Computed values

According to ωB97X-D3(BJ), the reactant complex of the gas-phase ligand exchange Cu(dmap)2 + BCl3 → Cu(dmap)Cl + BCl2OCH(CH2N(CH3)2)(CH3) (doublet; dmap: 1-dimethylamino-2-propoxide) has an entropy at 298 K and 1 bar relative to the separated reactants of -197.9 J/(mol K), a total Hirshfeld charge on the first reactant's atoms of 0.40 e and a net spin population on the first reactant's atoms of 1.00.
At the ωB97X-D3(BJ) level, the pre-reaction complex of the gas-phase protonolysis Sn(N(CH3)2)4 + CH3OH → Sn(N(CH3)2)3(CH3O) + HN(CH3)2 (singlet) shows an entropy at 298 K and 1 bar relative to the separated reactants of -135.8 J/(mol K) and a total Hirshfeld charge on the first reactant's atoms of 0.09 e.
According to ωB97X-D3(BJ), the reactant complex of the gas-phase ligand exchange AlH2F + BH3 → AlH3 + BH2F (singlet) has an entropy at 298 K and 1 bar relative to the separated reactants of -135.6 J/(mol K), a Al-B distance (additional bond between the two reactants) of 2.12 Å, a Al-B Mayer bond order (additional bond between the two reactants) of 0.41, a H-B distance (additional bond between the two reactants) of 1.28 Å, a H-B Mayer bond order (additional bond between the two reactants) of 0.53 and a total Hirshfeld charge on the first reactant's atoms of 0.16 e.
At the ωB97X-D3(BJ) level, the encounter complex in the gas-phase protolytic reaction of SiH2I2 with HN(CH3)2 yielding SiH2IN(CH3)2 and HI (singlet) shows an entropy at 298 K and 1 bar relative to the separated reactants of -161.9 J/(mol K) and a total Hirshfeld charge on the first reactant's atoms of -0.27 e.
At the ωB97X-D3(BJ) level, the reactant complex of the gas-phase abstraction Ru(CH2CHCHCH2)(PhEt) + NH2 → Ru(cyclo[C(CHCH3)CHCHCHCHCH])(CH2CHCHCH2) + NH3 (doublet; PhEt: ethylbenzene) shows an entropy at 298 K and 1 bar relative to the separated reactants of -120.8 J/(mol K), a total Hirshfeld charge on the first reactant's atoms of 0.04 e and a net spin population on the first reactant's atoms of 0.01.
At the ωB97X-D3(BJ) level, the reactant-complex minimum on the gas-phase potential energy surface for the protolysis RhF6 + CH3C(O)OH → Rh(CH3C(O)O)F5 + HF (quartet) shows an entropy at 298 K and 1 bar relative to the separated reactants of -134.9 J/(mol K), a total Hirshfeld charge on the first reactant's atoms of -0.48 e and a net spin population on the first reactant's atoms of 2.00.
According to ωB97X-D3(BJ), an intermediate of the gas-phase reaction Hf(CH3)2Cp2 + SiCl(OSiH3)3 → Hf(CH3)2CpCl + Si(OSiH3)3(cyclo[CHCHCHCHCH]) (singlet, whose only reacting bonds are the old Hf-C and the new Si-C; second reactant: a molecular model of a chloride; surface modeled: silica) has an entropy at 298 K and 1 bar relative to the separated reactants of -212.2 J/(mol K), a H-Cl distance (additional bond between the two reactants) of 1.92 Å, a H-Cl Mayer bond order (additional bond between the two reactants) of 0.32 and a total Hirshfeld charge on the first reactant's atoms of 0.38 e.
According to ωB97X-D3(BJ), the product complex of the gas-phase ligand exchange Rh(CH2CHCH2)3 + Al(N(CH3)2)3 → Rh(CH2CHCH2)2(N(CH3)2) + Al(CH2CHCH2)(N(CH3)2)2 (singlet) has an entropy at 298 K and 1 bar relative to the separated reactants of -220.3 J/(mol K), a Rh-N distance (additional bond between the two reactants) of 2.21 Å, a Rh-N Mayer bond order (additional bond between the two reactants) of 0.34 and a total Hirshfeld charge on the first reactant's atoms of 0.03 e.
At the ωB97X-D3(BJ) level, an intermediate along the gas-phase ligand metathesis IrF6 + Al(N(CH3)2)3 → Ir(N(CH3)2)F5 + Al(N(CH3)2)2F (quartet, whose only reacting bonds are the old Al-N and the new Al-F) (remark: spin-contaminated) shows an entropy at 298 K and 1 bar relative to the separated reactants of -127.3 J/(mol K), a F-Al distance (shorter additional bond between the two reactants) of 1.76 Å, a F-Al Mayer bond order (shorter additional bond between the two reactants) of 0.81, a F-Al distance (longer additional bond between the two reactants) of 1.86 Å, a F-Al Mayer bond order (longer additional bond between the two reactants) of 0.59 and a total Hirshfeld charge on the first reactant's atoms of -1.16 e.
According to ωB97X-D3(BJ), the product complex of the vapor-phase ligand redistribution In(CH3)Cl2 + Al(CH3)3 → In(CH3)2Cl + Al(CH3)2Cl (singlet) has an entropy at 298 K and 1 bar relative to the separated reactants of -176.1 J/(mol K), a Cl-Al distance (additional bond between the two reactants) of 2.29 Å, a Cl-Al Mayer bond order (additional bond between the two reactants) of 0.67 and a total Hirshfeld charge on the first reactant's atoms of 0.10 e.
According to ωB97X-D3(BJ), the reactant complex of the gas-phase abstraction Sc(acac)3 + CH3 → Sc(CH3C(O)CHC(CH2)O)(acac)2 + CH4 (doublet; acac: acetylacetonate) has an entropy at 298 K and 1 bar relative to the separated reactants of -97.1 J/(mol K), a total Hirshfeld charge on the first reactant's atoms of 0.00 e and a net spin population on the first reactant's atoms of 0.03.
At the ωB97X-D3(BJ) level, an intermediate complex in the ligand exchange WH3F3 + BH3 → WH4F2 + BH2F in the gas phase (singlet, with both the old and the new bonds) shows an entropy at 298 K and 1 bar relative to the separated reactants of -158.5 J/(mol K), a W-B distance (additional bond between the two reactants) of 2.58 Å, a W-B Mayer bond order (additional bond between the two reactants) of 0.19 and a total Hirshfeld charge on the first reactant's atoms of 0.15 e.
According to ωB97X-D3(BJ), the post-reaction complex of the gas-phase protolysis Pt(CH2CHCH2)2 + CH3CH2OH → Pt(CH2CHCH2)(CH3CH2O) + CH3CHCH2 (singlet) has an entropy at 298 K and 1 bar relative to the separated reactants of -160.6 J/(mol K) and a total Hirshfeld charge on the first reactant's atoms of 0.31 e.
According to ωB97X-D3(BJ), the product complex of the vapor-phase ligand redistribution ZrH3F + SiH4 → ZrH4 + SiH3F (singlet) has an entropy at 298 K and 1 bar relative to the separated reactants of -141.6 J/(mol K), a Zr-Si distance (additional bond between the two reactants) of 2.61 Å, a Zr-Si Mayer bond order (additional bond between the two reactants) of 0.61, a Zr-H distance (additional bond between the two reactants) of 2.10 Å, a Zr-H Mayer bond order (additional bond between the two reactants) of 0.28 and a H-Si distance (additional bond between the two reactants) of 1.71 Å.
At the ωB97X-D3(BJ) level, the reactant complex of the gas-phase abstraction Ru(C2H5)Cp(CO)2 + F → Ru(CH3CH)Cp(CO)2 + HF (doublet) shows an entropy at 298 K and 1 bar relative to the separated reactants of -113.3 J/(mol K), a Ru-F distance (additional bond between the two reactants) of 2.06 Å, a Ru-F Mayer bond order (additional bond between the two reactants) of 0.60, a total Hirshfeld charge on the first reactant's atoms of 0.39 e and a net spin population on the first reactant's atoms of 0.93.
According to ωB97X-D3(BJ), the reactant complex of the gas-phase protolysis MoCp2Cl2 + HCOOH → Mo(HCOO)Cp2Cl + HCl (singlet) has an entropy at 298 K and 1 bar relative to the separated reactants of -165.1 J/(mol K) and a total Hirshfeld charge on the first reactant's atoms of 0.08 e.